Calculated properties

r2SCAN meta-GGA run on an O vacancy in a stack of amorphous Al2O3 between W(110) electrodes, 5.8 Å from the electrode's outer plane at interface 1, in the amorphous Al2O3, at a site bonded to 4 Al, 8.8×10¹³ per cm² (remark: one site in one model; another charge is nearly as low) finished: nearest Al-Al distance spanning the vacancy = 2.55 Å